Simulation summary

According to r2SCAN, AlCuSiSe4 (I-4, no. 82) has an elastic constant (C11) of 69.1 GPa, an elastic constant (C12) of 23.0 GPa, an elastic constant (C13) of 40.4 GPa, an elastic constant (C33) of 72.1 GPa, an elastic constant (C44) of 40.5 GPa and an elastic constant (C66) of 29.6 GPa. At the r2SCAN+rVV10 and r2SCAN level, GaAlSb2 (P-4m2) shows an elastic constant (C11) of 107 GPa, an elastic constant (C12) of 22.0 GPa, an elastic constant (C13) of 41.2 GPa, an elastic constant (C33) of 87.8 GPa, an elastic constant (C44) of 42.3 GPa and an elastic constant (C66) of 23.4 GPa. According to r2SCAN+rVV10 and r2SCAN, TaCu2KSe4 (Ama2, no. 40) has an elastic constant (C11) of 47.3 GPa, an elastic constant (C12) of 14.9 GPa, an elastic constant (C13) of 12.5 GPa, an elastic constant (C22) of 40.0 GPa, an elastic constant (C23) of 16.1 GPa and an elastic constant (C33) of 77.3 GPa. At the r2SCAN level, InZn2PN4 (Pmn2_1, no. 31) shows an elastic constant (C44) of 70.2 GPa, an elastic constant (C55) of 84.3 GPa and an elastic constant (C66) of 91.3 GPa. According to r2SCAN, SnTi2CaO6 (Amm2, no. 38) has an elastic constant (C11) of 208 GPa, an elastic constant (C12) of 101 GPa, an elastic constant (C13) of 75.7 GPa, an elastic constant (C22) of 226 GPa, an elastic constant (C23) of 56.3 GPa and an elastic constant (C33) of 85.2 GPa. According to r2SCAN+rVV10 and r2SCAN, ScCuTe2 (R3m, no. 160) has an elastic constant (C11) of 93.7 GPa, an elastic constant (C12) of 39.1 GPa, an elastic constant (C13) of 43.4 GPa, an elastic constant (C33) of 135 GPa, an elastic constant (C44) of 20.3 GPa and an elastic constant (C14) of -4.8 GPa. At the r2SCAN level, langasite-type CTAS shows an elastic constant (C11) of 165 GPa, an elastic constant (C12) of 74.8 GPa, an elastic constant (C13) of 80.8 GPa, an elastic constant (C33) of 241 GPa, an elastic constant (C44) of 51.5 GPa and an elastic constant (C14) of -1.2 GPa. At the r2SCAN level, InLaSrO4 (Pca2_1, no. 29) shows an elastic constant (C44) of 47.8 GPa, an elastic constant (C55) of 59.4 GPa and an elastic constant (C66) of 57.2 GPa. At the r2SCAN level, sodium thioantimonite (Na3SbS3) (P2_13, no. 198) shows an elastic constant (C11) of 42.7 GPa, an elastic constant (C12) of 16.3 GPa and an elastic constant (C44) of 13.1 GPa. According to r2SCAN+rVV10 and r2SCAN, AuPS2 (Pm, no. 6) has an elastic constant (C44) of 11.0 GPa, an elastic constant (C55) of 12.5 GPa, an elastic constant (C66) of 5.0 GPa, an elastic constant (C15) of -8.3 GPa, an elastic constant (C25) of -1.2 GPa and an elastic constant (C35) of 1.1 GPa. At the r2SCAN level, inverse spinel zinc orthostannate (P4_122, no. 91) shows an elastic constant (C11) of 265 GPa, an elastic constant (C12) of 97.6 GPa, an elastic constant (C13) of 134 GPa, an elastic constant (C33) of 222 GPa, an elastic constant (C44) of 83.4 GPa and an elastic constant (C66) of 44.0 GPa. At the r2SCAN level, Ca2GeSiN4 (I-4, no. 82) shows an elastic constant (C16) of -0.1 GPa. According to r2SCAN, Lu6Ba4O13 (Iba2, no. 45) has an elastic constant (C11) of 195 GPa, an elastic constant (C12) of 71.3 GPa, an elastic constant (C13) of 59.1 GPa, an elastic constant (C22) of 181 GPa, an elastic constant (C23) of 69.1 GPa and an elastic constant (C33) of 190 GPa. At the r2SCAN+U and HSE06 level, NiAsO4 (I4_1md, no. 109) shows an elastic constant (C11) of 361 GPa, an elastic constant (C12) of -3.3 GPa, an elastic constant (C13) of 161 GPa, an elastic constant (C33) of 463 GPa, an elastic constant (C44) of 119 GPa and an elastic constant (C66) of 30.8 GPa. According to r2SCAN, wurtzite-derived Mg2PN3 has an elastic constant (C11) of 316 GPa, an elastic constant (C12) of 112 GPa, an elastic constant (C13) of 102 GPa, an elastic constant (C22) of 294 GPa, an elastic constant (C23) of 117 GPa and an elastic constant (C33) of 210 GPa. At the r2SCAN+rVV10 and r2SCAN level, Cd3Hg2SeS4 (I-4m2, no. 119) shows an elastic constant (C11) of 86.4 GPa, an elastic constant (C12) of 41.0 GPa, an elastic constant (C13) of 55.7 GPa, an elastic constant (C33) of 70.2 GPa, an elastic constant (C44) of 18.5 GPa and an elastic constant (C66) of 7.9 GPa.